* body-centered cubic Ta(110)/rhombohedral IrF3(01-12), fit 4: r²SCAN+rVV10 (remark: this method failed a lab check: work of separation) work of separation W_sep 3.50 J m-2
* tetragonal Ga2AsP(100) [zincblende (110)]/cubic Ge(110): r²SCAN+rVV10 work of separation W_sep 2.23 J m-2, shortest nearest-neighbor distance across the interface 2.37 Å, interface dipole potential -0.0353 eV
* Fd-3m Ti2C(111) on C2/c CaAl4O7(100): r²SCAN+rVV10 shortest nearest-neighbor distance across the interface 1.89 Å, interface dipole potential 2.85 eV
* P21 HfZrO4(001) [ferroelectric hafnia (100)] on R-3m CdCN2(01-12), fit 2: r²SCAN+rVV10 with HSE06 band edges valence band offset of HfZrO4 with respect to CdCN2 -2.55 eV, conduction band offset of HfZrO4 with respect to CdCN2 -0.431 eV
* hexagonal C(0001)/cubic SrTiO3(100): r²SCAN+rVV10 shortest nearest-neighbor distance across the interface 3.09 Å, interface dipole potential -0.425 eV
* P-3m1 Tm2O2S(0001) on R-3m Bi2Se3(0001): r²SCAN+rVV10 work of separation W_sep 0.296 J m-2, shortest nearest-neighbor distance across the interface 3.12 Å, interface dipole potential 0.0345 eV
* face-centered cubic Pd(110)/orthorhombic YFeO3(001): r²SCAN+rVV10 shortest nearest-neighbor distance across the interface 1.98 Å, interface dipole potential 0.431 eV
* F-43m ZrCoBi(110) on Fd-3m Si(110): r²SCAN+rVV10 with HSE06 band edges valence band offset of ZrCoBi with respect to Si -0.347 eV, conduction band offset of ZrCoBi with respect to Si -0.167 eV
* TiSi2/Cd2SeTe(110) metal-semiconductor junction: r²SCAN energy per unit interface area 1.02 J m-2
* cubic Ar(100)/cubic Si(100): r²SCAN+rVV10 work of separation W_sep 0.116 J m-2, shortest nearest-neighbor distance across the interface 3.51 Å, interface dipole potential -0.197 eV
* B1 LiF(100)/rhombohedral MgCN2(11-20): r²SCAN+rVV10 work of separation W_sep 0.547 J m-2, shortest nearest-neighbor distance across the interface 2.04 Å, interface dipole potential -0.841 eV
* cubic Si(100) on top of t-HfO2(001): r²SCAN+rVV10 with HSE06 band edges valence band offset of Si with respect to HfO2 4.28 eV, conduction band offset of Si with respect to HfO2 -0.908 eV [experiment: the interface of Si with HfO2: valence band offset 2.5 eV (in size, film, internal photoemission), conduction band offset 2 eV (in size, film, internal photoemission)]